| formula | space group | system | theory | remark | result |
|---|---|---|---|---|---|
| Ag2Au2SnPbO4 | C2, monoclinic | -1% biaxial strain parallel to (001) | PBEsol | - | energy relative to the unstrained cell 0.713 meV/atom; mean in-plane stress, positive in tension -0.689 GPa |
| aluminum antimonide | P63/mmc, hexagonal | +2% biaxial strain parallel to (0001) | LDA | doubtful | energy relative to the unstrained cell 3.570 meV/atom |
| rutile germanium oxide | - | shear strain of +2.25% between the [001] and [110] directions | rigid-ion Morse (force field) | - | energy relative to the unstrained cell 2.511 meV/atom; shear stress 3.807 GPa |
| Ni7Ge | Fm-3m | +3.6% biaxial strain in the (001) plane | PET-OMat-S (machine-learned potential) | - | energy relative to the unstrained cell 13.79 meV/atom; mean in-plane stress, positive in tension 4.977 GPa |